With r2SCAN+rVV10 with HSE06 band edges, we obtain for cubic NbFeSb (110)/cubic ZrO2 (110) an Ev(NbFeSb) - Ev(ZrO2) of 3.18 eV and an Ec(NbFeSb) - Ec(ZrO2) of -0.56 eV. With DFT-HSE06, we obtain for F-43m GaAs(100) on I-42d ZnSiAs2(100), fit 3 (remark: not checked against measurements) an Ev(GaAs) - Ev(ZnSiAs2) of 0.11 eV and an Ec(GaAs) - Ec(ZnSiAs2) of -0.25 eV. Calculations on cubic ZnSe (110)/orthorhombic Ag2GeO3 (001) with r2SCAN+rVV10 with HSE06 band edges yield an Ev(ZnSe) - Ev(Ag2GeO3) of -0.11 eV and an Ec(ZnSe) - Ec(Ag2GeO3) of 0.99 eV. With r2SCAN+rVV10 with HSE06 band edges, we obtain for orthorhombic KAuO2 (010)/tetragonal InGaAs2 (001) [zincblende (100)] an Ev(KAuO2) - Ev(InGaAs2) of -2.38 eV and an Ec(KAuO2) - Ec(InGaAs2) of -0.04 eV. Calculations on rhombohedral CdCl2 (0001)/orthorhombic MgTi2O5 (001) with r2SCAN+rVV10 with HSE06 band edges yield an Ev(CdCl2) - Ev(MgTi2O5) of -0.97 eV and an Ec(CdCl2) - Ec(MgTi2O5) of -0.56 eV. Calculations on C2/c Bi2Se3O10(100) on Fm-3m PbS(111) with r2SCAN+rVV10 with HSE06 band edges yield an Ev(Bi2Se3O10) - Ev(PbS) of -4.40 eV. With r2SCAN+rVV10 with HSE06 band edges, we obtain for orthorhombic ZnO2H2 (001)/cubic Na2Te (110) an Ev(ZnO2H2) - Ev(Na2Te) of -2.03 eV and an Ec(ZnO2H2) - Ec(Na2Te) of 0.17 eV. With DFT-HSE06, we obtain for tetragonal ZnGeAs2 (110)/tetragonal MgSiAs2 (110) (remark: not checked against measurements) an Ev(ZnGeAs2) - Ev(MgSiAs2) of 0.61 eV and an Ec(ZnGeAs2) - Ec(MgSiAs2) of -0.09 eV. With DFT-HSE06, we obtain for tetragonal MgSiAs2 (101)/tetragonal AgAlS2 (101), lattice match 3 (remark: this method missed its lab check) an Ev(MgSiAs2) - Ev(AgAlS2) of 0.54 eV and an Ec(MgSiAs2) - Ec(AgAlS2) of -0.90 eV. Calculations on hexagonal MoS2 (0001)/hexagonal LaSeF (0001) with r2SCAN+rVV10 with HSE06 band edges yield an Ev(MoS2) - Ev(LaSeF) of -0.99 eV and an Ec(MoS2) - Ec(LaSeF) of -1.99 eV. With r2SCAN+rVV10 with HSE06 band edges, we obtain for hexagonal YInO3 (11-20)/tetragonal CdGeAs2 (100) an Ev(YInO3) - Ev(CdGeAs2) of -2.65 eV and an Ec(YInO3) - Ec(CdGeAs2) of 0.47 eV. With r2SCAN+rVV10, we obtain for cubic GaN (110)/cubic GaAs (110) (remark: this method missed its lab check) an Ev(GaN) - Ev(GaAs) of -1.35 eV and an Ec(GaN) - Ec(GaAs) of -0.11 eV. When the interface of GaAs with GaN (cubic) is measured, the conduction band offset is 0.9 eV (GaN's edge is the higher, film, approximate, from thermionic fit to SIS diode data, temperature-dependent I-V). When the interface of GaN with GaAs (cubic) is measured, the valence band offset is 1.84 eV (in size). With r2SCAN+rVV10 with HSE06 band edges, we obtain for cubic NaBr (110)/orthorhombic BaZnF4 (010) an Ev(NaBr) - Ev(BaZnF4) of 2.85 eV and an Ec(NaBr) - Ec(BaZnF4) of 1.02 eV. Calculations on tetragonal Na2HgO2 (001)/monoclinic Zn2V2O7 (110) with r2SCAN+rVV10 with HSE06 band edges yield an Ev(Na2HgO2) - Ev(Zn2V2O7) of 2.17 eV and an Ec(Na2HgO2) - Ec(Zn2V2O7) of 1.51 eV. With r2SCAN+rVV10 with HSE06 band edges, we obtain for orthorhombic LaFeO3 (100)/cubic InAs (110) an Ev(LaFeO3) - Ev(InAs) of -2.02 eV and an Ec(LaFeO3) - Ec(InAs) of 1.35 eV. With r2SCAN+rVV10 with HSE06 band edges, we obtain for orthorhombic BaTiO3 (010)/rhombohedral AlF3 (10-14) an Ev(BaTiO3) - Ev(AlF3) of 3.96 eV and an Ec(BaTiO3) - Ec(AlF3) of -3.27 eV.